Crystal; Symmetry; Case; Theory; Remark; Energy of substitution [eV]
yttrium chromium carbide (Y2Cr2C3); No. 12; C-site N (3-fold site), 1 of 12 replaced; r²SCAN+rVV10; -; -1.56
Li3LaNb4O12; Im-3; Zr substituting for Nb, 1 in 8; vdW-DF-C09; doubtful: it includes the strain energy of another functional's geometry; -2.08
SnSi3C2Ge2; No. 6; Sn-site Bi (site 1 of 2), 1 of 4 replaced; PET-OMAD-S (machine-learned potential); -; 1.59
wurtzite gallium phosphide; No. 186; Ga-site Li, 1 of 18 replaced; HSE06 hybrid DFT; doubtful: it includes the strain energy of another functional's geometry; 2.66